We ran HSE06 on F on O's site next to Li on Zn's site in wurtzite ZnO (P63mc) (in its lowest form at each charge) (remark: not checked against measurements) and found that its defect relaxation volume for q = 0 is 0.4 Å³, its formation energy sensitivity to equibiaxial tensile strain in the (001) plane for the defect with charge 0, ∂E_form/∂ε is -13 meV/%, its minimum ∂E_form/∂ε over orientations, uniaxial tension along [100] with lateral relaxation, charge state 0 is -6 meV/% and its highest slope of formation energy vs. tensile strain among defect orientations, uniaxial stress along [100], charge 0 is 1 meV/%.

We ran LAK on r²SCAN geometries on an In atom (bonded to 6 O; 2.66 Å from the defect) at an O vacancy holding two H (charge +2; as one H on metal and a hydroxyl; the missing O was bonded to 2 In, 1 Ga and 1 Zn; nearest metals Zn at 2.0 Å, Ga at 2.1 Å, In at 2.5 Å, In at 2.9 Å and Ga at 3.2 Å) in a-InGaZnO (In:Ga:Zn = 1:2:1) (remark: such values missed their lab check, which had only other elements; a learned potential made the glass) and found that its ¹¹⁵In NQCC (C_Q) is 163 MHz.

We ran optB88-vdW//rev-vdW-DF2 on the reaction WF2* → WF* + F* on Si-terminated tetragonal WSi2(112) (remark: the same calculation in rev-vdW-DF2 missed its lab check) and found that its intrinsic activation energy of the surface step, from the adsorbed reactant is 0.04 eV.

When wurtzite GaN with Zr on 6.25% of the cation sites and compensating vacancies on 2.08% of the cation sites (stress-free, one quasi-random Ga44Zr3N48 cell) is calculated with r²SCAN (remark: not checked against measurements), the lattice parameter a is 3.214 angstrom and the unit-cell dimension along the c axis is 5.204 angstrom.

When the gas-phase dissociative ionization e⁻ + BCl2(NMe3) → BCl2⁺ + NMe3 + 2 e⁻ is calculated with r²SCAN-D4//ωB97X-D3(BJ) (remark: not checked against measurements), the reaction threshold energy from thermochemistry at 0 K is 8.89 eV.

We ran r²SCAN+rVV10 on the etch step (*O)2SiF2 + HF(g) → (*O)SiF3 + *OH (HF breaking the Si-O back bond; once the site has reacted with 1 HF) on a-SiO2 surface, OH coverage 4.1 nm⁻² (bonded neighbors of one Si in the initial state: F (1.57 Å), F (1.58 Å), O (1.59 Å), O (1.61 Å), lateral cell area 1.45 nm²) (remark: one patch of a glass that a learned potential made; one site of one small amorphous model; the surface is metastable, as it has a lower form) and found that its q_Bader(Si, reacting atom) at the TS is 3.38 e, its q_Bader(O, reacting atom) at the TS is -1.59 e, its q_Bader(F, reacting atom) at the TS is -0.79 e and its q_Bader(H, reacting atom) at the TS is 0.69 e.

When the reaction Co(CO)* + 2 Cl* → CoCl2(CO)(g) at the added Co atom (originally bonded to 4 Cl) on (10-14) surface of CoCl2 with one extra CoCl2 unit (simulation cell with a 1.49 nm² cross-section parallel to the surface) is calculated with HSE06-D3(BJ)//r²SCAN+rVV10 (remark: not checked against measurements; another spin state is close in energy), the desorption energy of the etching product is 2.22 eV.

When a free-standing [100] NW (diameter 1.27 nm) of CoAl (No. 221) (32-atom Al16Co16 repeat unit) is calculated with PBEsol, the mean relative bond-length change Δd/d0 on relaxing the ideal bulk-truncated structure is -0.5 % and the maximum internuclear distance across the wire is 11.5 angstrom.